DFT results

- germanium-I, substitutional B, at the experimental lattice parameters, charge state -1: r2SCAN (remark: such values missed their lab check; one k-point can split like atoms by about 0.3 eV) initial-state contribution to the Ge 2p XPS binding-energy shift from the pristine crystal, averaged over 4 atoms 2.1 Å from the defect centre -0.26 eV, initial-state contribution to the Ge 2p XPS binding-energy shift from the pristine crystal, averaged over 11 atoms 3.9 Å from the defect centre -0.22 eV, initial-state contribution to the Ge 2p XPS binding-energy shift from the pristine crystal, averaged over 4 atoms 4.7 Å from the defect centre -0.23 eV